DFT results

At the r2SCAN+rVV10 level, the ligand transfer O* + Htfac → O-H* + tfac* (tfac = trifluoroacetylacetonate), which hands tfac to a top Zn atom (originally bonded to 3 O) on unmodified (10-10) surface of B4-type (wurtzite) ZnO (cell area 1.34 nm²) (remark: the saddle covers only a later part of the step; the saddle may be that of another motion) shows a q_Bader(Zn, reacting atom) at the TS of 1.29 e and a q_Bader(H, reacting atom) at the TS of 0.66 e. According to r2SCAN+rVV10, the reaction O-ZnEt* + H2O → O-Zn(OH)* + C2H6 (co-reactant's ligand exchange; following O-H* + ZnEt2 → O-ZnEt* + C2H6; the grafted Zn is bonded to one O and two OH of the surface) on OH-terminated β-Ga2O3(010) with 5.8 terminal OH/nm² plus 5.8 bridging OH/nm² (surface supercell of 1.37 nm²) has a Bader charge of reacting Zn (TS) of 1.28 e, a Bader charge of reacting C (TS) of -0.38 e, a Bader charge of reacting O (TS) of -1.22 e and a Bader charge of reacting H (TS) of 0.43 e. According to r2SCAN+rVV10, the reaction MoO2Cl2 → MoO2Cl* + Cl* (dissociative adsorption) on unterminated amorphous InGaZnO4 (simulation cell of area 1.16 nm²) (remark: one patch of a glass that a learned potential made; charges from the smooth valence density) has a Bader partial charge q of the Zn reaction center in the transition state of 1.27 e, a Bader partial charge q of the O reaction center in the transition state of -1.30 e, a Bader partial charge q of the Mo reaction center in the transition state of 2.58 e and a Bader partial charge q of the Cl reaction center in the transition state of -0.68 e.